{"compound": "F occupying the oxygen site in amorphous 1:3:6 In-Ga-Zn oxide", "method": "HSE06 (relaxed in HSE06)", "remark": "a learned potential made the glass; not checked against measurements", "RMS deviation of the O vacancy filling reaction energy from its site average (source ½F₂, q = 0 unfilled and +1 filled, electron chemical potential at the CBM) [eV]": 0.37}
{"compound": "substitutional F on the O site in amorphous Ga-Zn-O (Ga:Zn = 1:2)", "method": "HISS", "remark": "a learned potential made the glass; not checked against measurements", "RMS deviation of the O vacancy filling reaction energy from its site average (source ½F₂, q = 0 unfilled and +1 filled, electron chemical potential at the CBM) [eV]": 0.41, "RMS deviation of the O vacancy filling reaction energy from its site average (source ½F₂, q = +2 unfilled and +1 filled, electron chemical potential at the CBM) [eV]": 0.48}